Simulation summary

r2SCAN predicts that Tl2PoTe3 (space group R-3m) has a net magnetization of 0.00 μB per atom.
r2SCAN gives trigonal BaGe2HgO6 (space group No. 162) a net magnetization of 0.00 μB per atom.
r2SCAN gives orthorhombic La2Sb4Sr3 (space group No. 62) a net magnetization of 0.00 μB per atom.
r2SCAN predicts that rhombohedral InN4Sc3 (space group No. 166) has a net magnetization of 0.00 μB per atom.
r²SCAN+rVV10 gives trigonal FeHfNS2 (space group No. 164) (remark: the magnetic order is undecided) a net magnetization of 0.00 μB per atom.
r²SCAN+U gives CoNbF6 (space group I4/m) a net magnetization of 0.00 μB per atom.
r2SCAN predicts that Ag2Zn3O4 (space group R-3m) has a net magnetization of 0.00 μB per atom.
r2SCAN predicts that Ag2CdGeO4 (space group I-4) has a net magnetization of 0.00 μB per atom.